Within LDA, a neutral Al vacancy defect (site 2 of 2) in Al₂As₅Ga₄P [R3] (simulation box of 48 atoms) (remark: doubtful: the moment doesn't fit the electron count, so bands are partly filled on this k-mesh) is found to have a total magnetization of the cell of 0.560 Bohr magnetons and a maximum local spin moment of 0.044 Bohr magnetons. Ag on the Sn site in 4H-S₂Sn (1 out of 8) was studied in PBEsol+D3 (remark: doubtful: the moment doesn't fit the electron count, so bands are partly filled on this k-mesh), where its total magnetization of the cell equals 0.600 Bohr magnetons and its maximum local spin moment equals 0.102 Bohr magnetons. A neutral interstitial Li atom in Al₂BaS₂Se₂ [Cccm] (simulation box of 42 atoms) was studied in GGA-PBEsol (remark: doubtful: the moment doesn't fit the electron count, so bands are partly filled on this k-mesh), where its total magnetization of the cell equals 0.516 Bohr magnetons and its maximum local spin moment equals 0.048 Bohr magnetons. Within r²SCAN+rVV10, a neutral H vacancy defect (site 3 of 4) in FH₄MnO₅P [P-1] (simulation box of 24 atoms) is found to have a total magnetization of the cell of 9 Bohr magnetons and a maximum local spin moment of 4.391 Bohr magnetons. Pb at a substitutional site in Ni (1 out of 27) was studied in LDA (remark: doubtful), where its total magnetization of the cell equals 13.65 Bohr magnetons. Within HSEsol, S on the O site (next to 1 Nb and 2 V) in NbO₄V [I-4m2] (1 out of 20) is found to have a total magnetization of the cell of 10 Bohr magnetons and a maximum local spin moment of 1.624 Bohr magnetons. Within r²SCAN+rVV10, Bi substituting for Ge in BaZrGeO5 [C2/c] (1 in 4) is found to have a total magnetization of the cell of 1 Bohr magnetons and a maximum local spin moment of 0.228 Bohr magnetons. Neutral Co on the Cu site in CoCuRu₂ [P-6m2] (simulation box of 36 atoms) was studied in r²SCAN (remark: doubtful), where its total magnetization of the cell equals 16.36 Bohr magnetons. Ta on the Re site in double perovskite Ba₂CoO₆Re (1 out of 4) was studied in r²SCAN+rVV10 (remark: not the ground state), where its total magnetization of the cell equals 10 Bohr magnetons and its maximum local spin moment equals 2.604 Bohr magnetons. Ba on the K site in HKNaP [P3m1] (1 out of 18) was studied in r²SCAN+rVV10 (remark: doubtful), where its total magnetization of the cell equals 0.500 Bohr magnetons and its maximum local spin moment equals 0.019 Bohr magnetons. Within HSE, a neutral In vacancy in Sc2In2AlN5 [R-3m] (40-atom cell) (remark: doubtful) is found to have a total magnetization of the cell of 3 Bohr magnetons. W substituting for Si in ilmenite-type ZnSiO3 [R-3] (1 in 8) was studied in LC-ωPBE, where its total magnetization of the cell equals 2 Bohr magnetons. Within GGA-PBEsol, P on the S site (site 1 of 2) in B₂Ba₂CaS₆ [C2/m] (1 out of 18) is found to have a total magnetization of the cell of 1 Bohr magnetons and a maximum local spin moment of 0.257 Bohr magnetons. Within PBEsol+SOC, Mo on the P site in H₄IP [P4/nmm] (1 out of 8) is found to have a total magnetization of the cell of 0.999 Bohr magnetons, a maximum local spin moment of 0.888 Bohr magnetons and a largest single-atom μ_orb (magnitude) of 0.022 Bohr magnetons. Within r²SCAN, Sb on the S site in MgS₂Zn [P-4m2] (1 out of 16) is found to have a total magnetization of the cell of 1 Bohr magnetons and a maximum local spin moment of 0.304 Bohr magnetons. Zr on the Ni site in γ-Ni₂O₄Si (1 out of 16) was studied in PBEsol+SOC, where its total magnetization of the cell equals 27.96 Bohr magnetons, its maximum local spin moment equals 1.534 Bohr magnetons and its largest single-atom μ_orb (magnitude) equals 0.156 Bohr magnetons. Within r²SCAN+D4, a neutral Sr interstitial in Cs2SrCdCl6 [Fm-3m] (30-atom cell) is found to have a total magnetization of the cell of 0.000 Bohr magnetons and a maximum local spin moment of 0.378 Bohr magnetons. Within GGA-PBEsol, Sb on the S site in Ba₂H₂S [P-3m1] (1 out of 6) (remark: doubtful: the moment doesn't fit the electron count, so bands are partly filled on this k-mesh) is found to have a total magnetization of the cell of 0.778 Bohr magnetons and a maximum local spin moment of 0.348 Bohr magnetons. A neutral Te vacancy defect (site 7 of 8) in MoTe₈V₂W [P3m1] (simulation box of 48 atoms) was studied in r²SCAN+rVV10 (remark: doubtful: the moment doesn't fit the electron count, so bands are partly filled on this k-mesh), where its total magnetization of the cell equals 5.778 Bohr magnetons and its maximum local spin moment equals 1.744 Bohr magnetons. Fe on the Ni site in CdF₆NiRb₂ [Fm-3m] (1 out of 4) was studied in r²SCAN+rVV10 (remark: not the ground state), where its total magnetization of the cell equals 10 Bohr magnetons and its maximum local spin moment equals 3.661 Bohr magnetons. C on the O site (site 2 of 8) in triclinic BiO₄Ta (doped with 3.12% carbon) was studied in r²SCAN, where its total magnetization of the cell equals 2 Bohr magnetons. Within r²SCAN+rVV10, Cs on the Ba site in BaCrS₂ [P4/nmm] (1 out of 8) (remark: doubtful: the moment doesn't fit the electron count, so bands are partly filled on this k-mesh) is found to have a total magnetization of the cell of 0.555 Bohr magnetons and a maximum local spin moment of 3.222 Bohr magnetons. Au on the Zn site in N₆Zn [C2] (doped with 12.5% gold) was studied in TASK, where its total magnetization of the cell equals 0.998 Bohr magnetons and its maximum local spin moment equals 0.413 Bohr magnetons. Pb on the Y site in rock-salt NY (1 out of 16) was studied in GGA-PBEsol (remark: doubtful), where its total magnetization of the cell equals 0.258 Bohr magnetons and its maximum local spin moment equals 0.050 Bohr magnetons. Lu substituting for V in LaVO4 [P21/c] (1 in 4) was studied in optB88-vdW, where its total magnetization of the cell equals 2 Bohr magnetons and its maximum local spin moment equals 0.937 Bohr magnetons. Pb on the Na site (next to 3 F and 3 O) in BF₃Na₂O₄S [P-1] (1 out of 8) was studied in LDA, where its total magnetization of the cell equals 1 Bohr magnetons and its maximum local spin moment equals 0.940 Bohr magnetons. Rb on the K site (6-fold site) in H₆K₃Re [Fm-3m] (1 out of 12) was studied in BLYP, where its total magnetization of the cell equals 8 Bohr magnetons and its maximum local spin moment equals 1.772 Bohr magnetons. Within r²SCAN, Si substituting for As in monazite-type LaAsO4 [P21/c] (1 in 4) is found to have a total magnetization of the cell of 1 Bohr magnetons and a maximum local spin moment of 0.454 Bohr magnetons. Within LAK, a neutral P vacancy defect (site 1 of 4) in Al₃NP₂ [P3m1] (simulation box of 48 atoms) (remark: doubtful) is found to have a total magnetization of the cell of 0.498 Bohr magnetons and a maximum local spin moment of 0.029 Bohr magnetons. Within r²SCAN+D3(BJ)-ATM, a neutral Ga vacancy in InGaSSe [C2/m] (24-atom cell) is found to have a total magnetization of the cell of 1 Bohr magnetons and a maximum local spin moment of 0.397 Bohr magnetons. Within optB88-vdW, a neutral Fe vacancy defect (site 2 of 2) in angelellite (As₂Fe₄O₁₁) (simulation box of 34 atoms) (remark: not the ground state; doubtful: the moment doesn't fit the electron count, so bands are partly filled on this k-mesh) is found to have a total magnetization of the cell of 31.72 Bohr magnetons and a maximum local spin moment of 3.976 Bohr magnetons. Within GGA-PBEsol, Bi on the Zn site in AlGaS₄Zn [I-4] (1 out of 5) is found to have a total magnetization of the cell of 0.998 Bohr magnetons and a maximum local spin moment of 0.272 Bohr magnetons.